hafnium zirconate [Pc], carbon substitutional on oxygen next to a magnesium substitutional on hafnium, polar orthorhombic polymorph, (001) planes occupied alternately by hafnium and zirconium, net charge -1, electron spin 1/2, at the oxygen position averaging 2.11 Å from 2 Hf and 1 Zr, symmetry close to C1 | r2SCAN on HSE06 geometries | summed spin population Σρ(C) 0.61 electrons | summed spin population Σρ(Hf) 0.06 electrons | summed spin population Σρ(Mg) 0.01 electrons | summed spin population Σρ(O) 0.25 electrons | summed spin population Σρ(Zr) 0.07 electrons
3C-carborundum, copper substitutional on silicon, 3C polytype, q = 0, S = 3/2, ~Td | DD-PBE0 on HSE06 geometries | summed spin population Σρ(C) 2.15 electrons | summed spin population Σρ(Cu) 0.67 electrons | summed spin population Σρ(Si) 0.18 electrons
monoclinic zirconium oxide, carbon substitutional on oxygen next to a silicon substitutional on zirconium, net charge -1, electron spin 1/2, host O site with 4 bonds to Zr averaging 2.21 Å, symmetry close to C1 | DD-PBE0 on HSE06 geometries (remark: this charge is never the stable one) | summed spin population Σρ(C) 0.71 electrons | summed spin population Σρ(O) 0.18 electrons | summed spin population Σρ(Si) 0.00 electrons | summed spin population Σρ(Zr) 0.11 electrons
diamond (carbon), magnesium–vacancy pair, defect charge -3, electron spin 1/2, point symmetry close to Ci | DD-PBE0 on HSE06 geometries | summed spin population Σρ(C) 0.97 electrons | summed spin population Σρ(Mg) 0.03 electrons